DFT results

GeP (germanium monophosphide), nanosheet, +1.2% in-plane biaxial strain | GGA-PBEsol (remark: doubtful) | hole mass (harmonic mean over directions): 1.160 m_e
rhombohedral Tl3AsS3 (R3m), +2% biaxial strain parallel to (11-20), zero out-of-plane strain | GGA-PBEsol | hole mass (harmonic mean over directions): 0.407 m_e | energy relative to the unstrained cell: 2.844 meV/atom | mean in-plane stress, positive in tension: 0.883 GPa
orthorhombic ordered PbZr0.5Ti0.5O3 (Amm2), +2% [010] uniaxial strain, lateral dimensions fixed | GGA-PBE (remark: doubtful) | hole mass (harmonic mean over directions): 0.655 m_e
monoclinic lithium lanthanum tantalum oxide (LiLa2TaO6) (P21/c) | GGA-PBEsol (remark: doubtful) | hole mass (harmonic mean over directions): 1.465 m_e
WMo3S8 (Pmm2) | PBE+D3(BJ) | hole mass (harmonic mean over directions): 0.714 m_e | shear modulus (Hill average): 46.70 GPa | Young's modulus (Hill average): 112.5 GPa | Poisson's ratio (Hill average): 0.204
tetragonal strontium lead hafnium oxide (SrPbHf2O6) (I-42m) | WC (remark: doubtful) | hole mass (harmonic mean over directions): 1.701 m_e
rhombohedral ordered Cd0.2Zn0.8S (R3m) | GGA-PBEsol | hole mass (harmonic mean over directions): 0.481 m_e
orthorhombic Rb4HCl3 (Imma) | GGA-PBEsol | hole mass (harmonic mean over directions): 2.485 m_e | energy relative to the P4/mmm order: -1.787 meV/atom
trigonal ScSnGeSbSe5 (P3m1), +2% biaxial strain parallel to (0001), zero out-of-plane strain | rVV10 | hole mass (harmonic mean over directions): 0.564 m_e | energy relative to the unstrained cell: 7.114 meV/atom | mean in-plane stress, positive in tension: 2.073 GPa
MgZn3S4 (Pmm2), +1% biaxial strain in the (001) plane | DFT-LDA | hole mass (harmonic mean over directions): 0.472 m_e | energy relative to the unstrained cell: 0.973 meV/atom | mean in-plane stress, positive in tension: 0.777 GPa
pyrophanite (manganese metatitanate) | PBEsol+U (remark: doubtful) | hole mass (harmonic mean over directions): 2.645 m_e
cubic Ba2FeTaO6 (barium iron tantalate) (Fm-3m) | r2SCAN+rVV10 (remark: doubtful) | hole mass (harmonic mean over directions): 0.701 m_e
LaTaN2O (Fmmm), +2% uniaxial strain along [010], other dimensions held | r²SCAN (remark: doubtful) | hole mass (harmonic mean over directions): 2.025 m_e
h-BN (P63/mmc), -4.5% biaxial strain in the (0001) plane, other dimensions held | GFN1-xTB (tight binding) (remark: doubtful) | hole mass (harmonic mean over directions): 1.141 m_e
MoS2 (moly disulfide), nanosheet | non-SCC DFTB+LJ (tight binding) | hole mass (harmonic mean over directions): 0.695 m_e
InBN2 (Amm2) | vdW-DF-C09 | hole mass (harmonic mean over directions): 1.264 m_e
tetragonal HfGeO4 (hafnium germanate) (P-4m2) | GGA-PBE (remark: doubtful) | hole mass (harmonic mean over directions): 1.674 m_e
rhombohedral yttrium aluminum nitride (Y2Al5N7) (R-3m), with the lattice vectors of Y2Sc5N7 | GGA-PBEsol | hole mass (harmonic mean over directions): 0.359 m_e
orthorhombic BaSrSnTiO6 (Pmmm) | WC | hole mass (harmonic mean over directions): 1.116 m_e
monoclinic indium gallium yttrium nitride (In2GaYN4) (Pm) | DFT-LDA | hole mass (harmonic mean over directions): 1.986 m_e
trigonal lanthanum lutetium scandium oxide (LaLuSc2O6) (P-3m1) | DFT-LDA | hole mass (harmonic mean over directions): 1.876 m_e
cubic ordered GeZr0.5Ti0.5O3 (Fm-3m) | GGA-PBE (remark: doubtful) | hole mass (harmonic mean over directions): 1.615 m_e
monoclinic ordered RbGeBr1.5I1.5 (Cm) | GGA-PBEsol | hole mass (harmonic mean over directions): 0.050 m_e
cubic ordered Ba0.5Sr0.5TiO3 (Fm-3m) | WC (remark: doubtful) | hole mass (harmonic mean over directions): 1.344 m_e
monoclinic ordered PbSe0.125Te0.875 (C2/m) | r²SCAN (remark: doubtful) | hole mass (harmonic mean over directions): 0.138 m_e
SnSiC2 (P63mc) | GGA-PBE | hole mass (harmonic mean over directions): 0.470 m_e | shear modulus (Hill average): 113.8 GPa | Young's modulus (Hill average): 275.4 GPa | elastic constant C11: 320.3 GPa | elastic constant C12: 85.01 GPa
orthorhombic HfSn2SiO8 (Pmmm), (001) in-plane biaxial strain of -2% | rSCAN | hole mass (harmonic mean over directions): 2.080 m_e
LiNbO3 (C2/m), -1.6% uniaxial strain along [010] | GGA-PBEsol (remark: doubtful) | hole mass (harmonic mean over directions): 1.464 m_e
orthorhombic ordered Sn0.25Si0.75O2 (Pmm2) | GGA-PBE | hole mass (harmonic mean over directions): 1.392 m_e
triclinic HfPbGeSiO8 (P-1) | GGA-PBE | hole mass (harmonic mean over directions): 1.707 m_e
trigonal GeBi3SbTe7 (P3m1), (0001) in-plane biaxial strain of -1.2% | GLLB-SC | hole mass (harmonic mean over directions): 0.194 m_e
tetragonal titanium tungsten oxide (TiWO5) (I4mm) | PW91 (remark: doubtful) | hole mass (harmonic mean over directions): 1.446 m_e